[GGA-PBE] chromium(III) iodide (CrI3), 2D sheet: valence band maximum below the vacuum level = 5.8 eV
[GGA-PBE] Al2BN3, sheet, -2% biaxial strain in its plane: valence band maximum below the vacuum level = 5.3 eV
[GGA-PBEsol] SbVC2, 2D sheet, in-plane εxx = εyy = +1.2% (remark: doubtful): valence band maximum below the vacuum level = 5.9 eV
[HSE] molybdenum ditelluride (MoTe2), 2D sheet: valence band maximum below the vacuum level = 5.2 eV
[MS2] NiH2O2, 2D sheet: valence band maximum below the vacuum level = 2.6 eV
[r²SCAN] CPH6F, 2D sheet (remark: doubtful): valence band maximum below the vacuum level = 6.7 eV
[GGA-PBE] zirconium diselenide (ZrSe2), 2D sheet, lattice parameters set to SnSe2 values: valence band maximum below the vacuum level = 5.8 eV
[LDA] Al2InGaTeSe3, 2D sheet, in-plane εxx = εyy = +1% (remark: doubtful): valence band maximum below the vacuum level = 6.0 eV
[r²SCAN] TiSeTe, 2D sheet (remark: doubtful): valence band maximum below the vacuum level = 5.5 eV
[r²SCAN] cupric chloride (CuCl2), 2D sheet, uniaxial strain of -1.5% in the sheet plane, transverse to the shortest primitive vector (remark: doubtful): valence band maximum below the vacuum level = 7.1 eV
[HSE] SnGeSSe3, 2D sheet (remark: doubtful): valence band maximum below the vacuum level = 6.3 eV
[PW91] hafnium disulphide (HfS2), 2D sheet: valence band maximum below the vacuum level = 6.5 eV
[vdW-DF2] cadmium(II) iodide (CdI2), 2D sheet: valence band maximum below the vacuum level = 6.7 eV
[rev-vdW-DF2] GeBi2Se2Te2, 2D sheet (remark: doubtful): valence band maximum below the vacuum level = 5.4 eV
[LAK] MoW3O8, 2D sheet: valence band maximum below the vacuum level = 6.8 eV
[LDA+U] SbNbC2, 2D sheet, lattice parameters set to SbVC2 values (remark: doubtful): valence band maximum below the vacuum level = 6.4 eV